Formula  Space group  System  Method  Solution energy of Cr relative to its pure element [eV]  Enthalpy of solution of Cr at saturation [eV]  Change in crystal volume on incorporating a single chromium impurity [Å³]
TiNb5C6  C2/m  dilute Cr solute  DFT (LDA)  0.88  1.26  -4.6
ZrTi2C2  R-3m, rhombohedral  isolated Cr solute atom  DFT-r2SCAN  1.18  1.18  -2.6